DFT results

reaction SiH2I2* → SiHI2* + H* on Si-terminated IrSi(011) (axes b < a < c) precovered with 4.4 PF3 per nm², in-plane cell area 1.57 nm² / harmonic transition-state theory on RPBE//rev-vdW-DF2 (remark: the barrier may be too low, as DFT didn't follow the whole path; the reactant is unbound in this method, so this means little) / 200 °C forward rate constant, log10(k/s⁻¹): -13.3 / 300 °C forward rate constant, log10(k/s⁻¹): -8.9 / 400 °C forward rate constant, log10(k/s⁻¹): -5.7
the reaction acac* → CH3C(O)CHC(CH2)O* + H* on Al-terminated Ni2Al3(10-11), acac: acetylacetonate / harmonic transition-state theory on RPBE//rev-vdW-DF2 / 200 °C forward rate constant, log10(k/s⁻¹): 4.3 / 300 °C forward rate constant, log10(k/s⁻¹): 5.7 / 400 °C forward rate constant, log10(k/s⁻¹): 6.7 / log10 of the site-normalized backward rate constant in s⁻¹ at unit coverages, 300 °C: 0.8
H loss from Si<sub>3</sub>H<sub>8</sub>* to form SiH<sub>3</sub>SiH<sub>2</sub>SiH<sub>2</sub>* and H* on the Si-terminated (112) facet of tetragonal-phase WSi<sub>2</sub> already carrying 14.5 Si adatoms per nm², in-plane cell area 1.24 nm² / harmonic transition-state theory on r²SCAN+rVV10//rev-vdW-DF2 (remark: the same calculation in rev-vdW-DF2 missed its lab check on clean surfaces' barriers; the surface itself rearranges; the layer rearranges into a lower form than its reference; an adsorbed state may be short-lived; the barrier may be far too high, as the path may not begin at the reactant's lowest pose; the search may have missed a lower arrangement of the layer) / 200 °C forward rate constant, log10(k/s⁻¹): 5.0 / 300 °C forward rate constant, log10(k/s⁻¹): 6.2 / 400 °C forward rate constant, log10(k/s⁻¹): 7.0
dissociation of adsorbed Al(iPr-amd)(CH<sub>3</sub>)<sub>2</sub> into adsorbed Al(CH<sub>3</sub>)<sub>2</sub> and adsorbed iPr-amd on Al-terminated NiAl(100), iPr-amd: N,N'-diisopropylacetamidinate / harmonic transition-state theory on RPBE//rev-vdW-DF2 (remark: the reactant is unbound in this method, so this means little) / 200 °C forward rate constant, log10(k/s⁻¹): 8.8 / 300 °C forward rate constant, log10(k/s⁻¹): 9.7 / 400 °C forward rate constant, log10(k/s⁻¹): 10.3
Si<sub>2</sub>H<sub>6</sub>* → 2 SiH<sub>3</sub>* step on the Si-terminated NiSi<sub>2</sub>(111) surface at a precoverage of 1.7 PF<sub>3</sub> per nm², in-plane cell area 1.15 nm² / harmonic transition-state theory on RPBE//rev-vdW-DF2 (remark: only an estimate, as no saddle converged; the reactant is unbound in this method, so this means little) / 200 °C forward rate constant, log10(k/s⁻¹): 1.0 / 300 °C forward rate constant, log10(k/s⁻¹): 2.8 / 400 °C forward rate constant, log10(k/s⁻¹): 4.1
elementary step SiCl(CH<sub>3</sub>)<sub>3</sub>* + * → SiCl(CH<sub>3</sub>)<sub>2</sub>* + CH<sub>3</sub>* on Ni(111) / harmonic transition-state theory on RPBE//rev-vdW-DF2 (remark: a lower path, on which other bonds change too, may exist; the reactant is unbound in this method, so this means little) / 200 °C forward rate constant, log10(k/s⁻¹): -7.8 / 300 °C forward rate constant, log10(k/s⁻¹): -4.5 / 400 °C forward rate constant, log10(k/s⁻¹): -2.2
the reaction Si3H8* → SiH3SiHSiH3* + H* on Ni/Si-terminated NiSi(111) precovered with 1.3 iPr-amd per nm², 1.54 nm² cell, iPr-amd: N,N'-diisopropylacetamidinate / harmonic transition-state theory on r²SCAN+rVV10//rev-vdW-DF2 (remark: the same calculation in rev-vdW-DF2 missed its lab check on clean surfaces' barriers; an adsorbed state may be short-lived; only a state on top of the layer, and a chemisorbed one may have been missed; it may split as it lands; a lower path, on which other bonds change too, may exist) / 200 °C forward rate constant, log10(k/s⁻¹): 7.6 / 300 °C forward rate constant, log10(k/s⁻¹): 8.3 / 400 °C forward rate constant, log10(k/s⁻¹): 8.8
reaction H2* → 2 H* on Al/Cu-terminated η2-CuAl(001) (axes b < c < a) / harmonic transition-state theory on optB88-vdW//rev-vdW-DF2 (remark: the same calculation in rev-vdW-DF2 missed its lab check on barriers) / 200 °C forward rate constant, log10(k/s⁻¹): 6.5 / 300 °C forward rate constant, log10(k/s⁻¹): 7.1 / 400 °C forward rate constant, log10(k/s⁻¹): 7.5 / log10 of the site-normalized backward rate constant in s⁻¹ at unit coverages, 300 °C: 5.4 / log10 of the probability of reaction per surface impingement from the gas at 300 °C: -4.8